Calculated properties

Formula; Symmetry; Case; Functional; Remark; Result
Ga3PAsSb; P3m1; silicon dopant on an antimony site (SiSb), 1 in 4; PBE; -; density of states within about 0.4 eV of the Fermi energy 0.091 states/eV per atom
cubic CsPbBr3; Pm-3m; -; HSE06; -; calculated band gap 2.31 eV
ordered Mo0.25W0.75S2; Imm2; neutral sulfur monovacancy (VS) (site 2 of 4), 24-atom cell, from the pure elements; vdW-DF-cx; doubtful: it includes the strain energy of another functional's geometry; defect formation energy 3.63 eV
CaAg; Cmcm; (0 0 1) facet, 18.3 Å film; LDA; -; density of states within about 0.2 eV of the Fermi energy 0.555 states/eV per atom
NiAs-type TiAs; P63/mmc; (11-20) surface, 7.2 Å film; PBE; -; density of states within about 0.4 eV of the Fermi energy 0.760 states/eV per atom
CoCrSi2; P21; -; PBEsol; -; magnetic moment 0.12 μB per atom
D022 NbGa3; -; -; PBEsol; -; density of states within about 0.2 eV of the Fermi energy 0.167 states/eV per atom
GaAl2N2As; P21; (1 0 0) facet, 15.5 Å film; HSE06@PBE; -; E_vac − E_VBM 5.97 eV